Calculated properties

monoclinic hafnia, B interstitial, total magnetic moment 0 μB for q = -1 and 1 μB for q = -2; HISS (remark: one charge is never the lowest (negative U); the host also self-traps holes; such values missed their lab check); emission width at 0 K (hole capture at charge -2) 0.58 eV
wurtzite gallium(III) nitride (P63mc), O interstitial, total magnetic moment 1 μB for q = -1 and 0 μB for q = -2, metastable configuration at q = -2; HISS (remark: one charge is never the lowest (negative U); such values missed their lab check); emission width at 0 K (hole capture at charge -2) 0.48 eV
4H-SiC (P63mc), Mg on Si's site, on the quasi-cubic site of Si, net spin 1 μB at charge -1 and 0 μB at charge -2; DFT-r2SCAN (remark: such values missed their lab check); emission width at 0 K (electron capture at charge -1) 0.39 eV; emission width at 0 K (hole capture at charge -2) 0.28 eV
diamond cubic Si (Fd-3m), S on Si's site next to a vacancy of Si, net spin 1 μB at charge +1 and 0 μB at charge 0; DFT-HSE06 (remark: the spin is unsure; such values missed their lab check); emission width at 0 K (electron capture at charge +1) 0.07 eV; emission width at 0 K (hole capture at charge 0) 0.08 eV
β-gallium(III) oxide, Cr substituting for Ga, Ga site, CN = 6 (O), d_avg = 2.00 Å, M = 2 μB (q = +1), 3 μB (q = 0); HISS (remark: such values missed their lab check); emission width at 0 K (electron capture at charge +1) 0.63 eV
β-silicon nitride, native Si interstitial, total magnetic moment 1 μB for q = +1 and 0 μB for q = 0; DD-r²SCAN (remark: the spin is unsure; such values missed their lab check); emission width at 0 K (electron capture at charge +1) 0.41 eV; emission width at 0 K (hole capture at charge 0) 0.51 eV
IGZO (InGaZnO4) (P2/m), P substituting for O, ordered-cation model, O site with local environment In×3, Zn×1, mean 2.12 Å, N↑ − N↓ equivalent to 1 μB at q = +6 and 0 μB at q = +5; HISS (remark: it has rearranged away from the named sites; one charge is never the lowest (negative U); an unsure charge correction; such values missed their lab check); emission width at 0 K (electron capture at charge +6) 0.44 eV
zinc blende Si0.5Ge0.5, Ni substituting for Si, alloy with ordered site occupancy, spin-only moment 2 μ_B at charge state 0, 1 μ_B at charge state -1; DFT-r2SCAN (remark: the same atoms are lower as another defect; the spin is unsure; such values missed their lab check); emission width at 0 K (hole capture at charge -1) 0.09 eV
alpha-aluminum oxide, Pd substituting for Al, total magnetic moment 2 μB for q = -1 and 1 μB for q = -2; DFT-r2SCAN (remark: such values missed their lab check); emission width at 0 K (hole capture at charge -2) 0.65 eV